Calculated properties

[r2SCAN-D4//ωB97X-D3(BJ)] the gas-phase silylation NbH3Cp2 + SiH4 → NbH3(SiH3)Cp + CpH (remark: not checked against measurements): enthalpy of reaction at 298 K = 273.6 kJ mol⁻¹
[CCSD(T)//ωB97X-D3(BJ)] the gas-phase abstraction Ti(CH3)Cl3 + NH2 → Ti(CH2)Cl3 + NH3 (remark: the same calculation in ωB97M-V missed its lab check on transition metals' reaction enthalpies): enthalpy of reaction at 298 K = -31.4 kJ mol⁻¹
[ωB97M-V//ωB97X-D3(BJ)] gas-phase proton-transfer reaction Ga(CH3)2(NH2) + NH3 → Ga(CH3)(NH2)2 + CH4: enthalpy of reaction at 298 K = -50.3 kJ mol⁻¹, Gibbs free energy of the products relative to the reactants at 100 °C and 1 bar = -50.0 kJ mol⁻¹, Gibbs free energy of the products relative to the reactants at 200 °C and 1 bar = -50.1 kJ mol⁻¹, Gibbs free energy of the products relative to the reactants at 300 °C and 1 bar = -50.3 kJ mol⁻¹, Gibbs free energy of the products relative to the reactants at 400 °C and 1 bar = -50.6 kJ mol⁻¹
[CCSD(T)//ωB97X-D3(BJ)] gas-phase proton-transfer reaction Sn(CH3)3I + HI → Sn(CH3)2I2 + CH4: enthalpy of reaction at 298 K = -127.2 kJ mol⁻¹
[PW6B95-D3(BJ)//ωB97X-D3(BJ)] gas-phase oxidative addition MoCp2 + N2H4 → Mo(NH2)2Cp2 (remark: the same calculation in ωB97M-V missed its lab check on transition metals' reaction enthalpies): enthalpy of reaction at 298 K = -167.2 kJ mol⁻¹
[PW6B95-D3(BJ)//ωB97X-D3(BJ)] vapor-phase conversion of Ru(CH2CHCH2)2 into RuH(CH2CHCH2)2(CH3O) via CH3OH oxidative addition (remark: the same calculation in ωB97M-V missed its lab check on transition metals' reaction enthalpies): enthalpy of reaction at 298 K = -33.6 kJ mol⁻¹
[PW6B95-D3(BJ)//ωB97X-D3(BJ)] vapor-phase conversion of RuH2(PF3)3 into RuH2(C2H5)I(PF3)3 via CH3CH2I oxidative addition (remark: the same calculation in ωB97M-V missed its lab check on transition metals' reaction enthalpies; a species has a lower, rearranged form): enthalpy of reaction at 298 K = -47.3 kJ mol⁻¹
[PBE0-D3(BJ)//ωB97X-D3(BJ)] gas-phase ligand exchange between GaF3 and SiCl(CH3)3 to form GaClF2 and SiF(CH3)3 (remark: not checked against measurements): enthalpy of reaction at 298 K = -70.8 kJ mol⁻¹
[PW6B95-D3(BJ)//ωB97X-D3(BJ)] insertion reaction RuCl4 + SiF2 → Ru(SiClF2)Cl3 in the gas phase (remark: the same calculation in ωB97M-V missed its lab check on transition metals' reaction enthalpies; a ground state's spin is unsure): enthalpy of reaction at 298 K = -268.0 kJ mol⁻¹
[CCSD(T)//ωB97X-D3(BJ)] reaction MoOF4(g) + SiH2Cl2(g) → MoO(SiHCl2)F3(g) + HF(g) (remark: not checked against measurements): enthalpy of reaction at 298 K = 86.3 kJ mol⁻¹
[PW6B95-D3(BJ)//ωB97X-D3(BJ)] gas-phase abstraction reaction of O atoms with SiH3N(CH3)2 to give SiH3N(CH2)(CH3) and OH: enthalpy of reaction at 298 K = -49.6 kJ mol⁻¹
[r2SCAN-D4//ωB97X-D3(BJ)] vapor-phase conversion of Pt(CH3)2(CO) into Pt(CH3)2Cl2(CO) via Cl2 oxidative addition (remark: the same calculation in ωB97M-V missed its lab check on transition metals' reaction enthalpies): enthalpy of reaction at 298 K = -231.3 kJ mol⁻¹
[ωB97M-V//ωB97X-D3(BJ)] gas-phase ligand exchange between RuCl4 and AlI3 to form RuCl3I and AlClI2 (remark: not checked against measurements; a ground state's spin is unsure): enthalpy of reaction at 298 K = -46.2 kJ mol⁻¹, Gibbs free energy of the products relative to the reactants at 100 °C and 1 bar = -53.4 kJ mol⁻¹, Gibbs free energy of the products relative to the reactants at 200 °C and 1 bar = -55.4 kJ mol⁻¹, Gibbs free energy of the products relative to the reactants at 300 °C and 1 bar = -57.4 kJ mol⁻¹, Gibbs free energy of the products relative to the reactants at 400 °C and 1 bar = -59.4 kJ mol⁻¹
[PW6B95-D3(BJ)//ωB97X-D3(BJ)] reaction NbI5(g) + SiH2Cl2(g) → Nb(SiHCl2)I4(g) + HI(g) (remark: not checked against measurements; an atom bridges the metal and another atom in the product): enthalpy of reaction at 298 K = 69.9 kJ mol⁻¹
[ωB97M-V//ωB97X-D3(BJ)] the gas-phase oxidative addition TaHCp2 + N2H4 → TaH(NH2)2Cp2 (remark: this method missed its lab check on transition metals' reaction enthalpies; strong spin-orbit coupling is left out): enthalpy of reaction at 298 K = -251.2 kJ mol⁻¹, Gibbs free energy of the products relative to the reactants at 100 °C and 1 bar = -183.4 kJ mol⁻¹, Gibbs free energy of the products relative to the reactants at 200 °C and 1 bar = -165.8 kJ mol⁻¹, Gibbs free energy of the products relative to the reactants at 300 °C and 1 bar = -148.5 kJ mol⁻¹, Gibbs free energy of the products relative to the reactants at 400 °C and 1 bar = -131.5 kJ mol⁻¹
[ωB97M-V//ωB97X-D3(BJ)] the gas-phase protolysis ZrH3Cl + H2 → ZrH4 + HCl (remark: this method missed its lab check on transition metals' reaction enthalpies): enthalpy of reaction at 298 K = 209.4 kJ mol⁻¹, Gibbs free energy of the products relative to the reactants at 100 °C and 1 bar = 206.2 kJ mol⁻¹, Gibbs free energy of the products relative to the reactants at 200 °C and 1 bar = 205.6 kJ mol⁻¹, Gibbs free energy of the products relative to the reactants at 300 °C and 1 bar = 205.2 kJ mol⁻¹, Gibbs free energy of the products relative to the reactants at 400 °C and 1 bar = 204.9 kJ mol⁻¹